DFT results

Crystal & Space group & System & Theory & Result & lab value \\
\hline
Cd$_{2}$Ta$_{2}$O$_{7}$ & Fd$\bar{3}$m, No. 227 & - & GGA-PBEsol & formation energy -2.31 eV/atom & - \\
Ga$_{2}$Al$_{3}$P$_{3}$As$_{2}$ & R3m, No. 160 & - & GGA-PBE & calculated smallest direct gap 1.197 eV & - \\
MgCdZn$_{2}$O$_{4}$ & Pmm2, No. 25 & biaxial ε$_{∥}$ = -3%, (100) plane & MACE-MPA-0 (machine-learned potential) & energy relative to the unstrained cell 13.33 meV/atom; mean in-plane stress, positive in tension -5.261 GPa & - \\
galena (PbS) & Fm$\bar{3}$m, No. 225 & - & GW (G0W0 from PBE) & calculated smallest direct gap 0.603 eV & smallest direct gap = 0.41 eV (rocksalt, 300 K, direct) \\
GdFe$_{4}$As$_{12}$ & Im$\bar{3}$, No. 204 & - & PBE+U & largest spin moment on one atom 6.920 μB & - \\
rocksalt ZnTe & - & - & LDA & density of states within about 0.4 eV of the Fermi level 0.447 states/eV per atom & - \\
BeGa$_{2}$O$_{4}$ & P2$_{1}$/m, No. 11 & biaxial ε$_{∥}$ = +3.6%, (001) plane & PET-OMat-S+D3(BJ) (machine-learned potential) & lowest optical phonon at the zone centre (negative if imaginary) 78.29 cm⁻¹ & - \\
Ge$_{3}$Si$_{3}$N$_{8}$ & Imm2, No. 44 & biaxial ε$_{∥}$ = +2%, (001) plane & GGA-PBEsol & volume 9.3 Å³/atom & - \\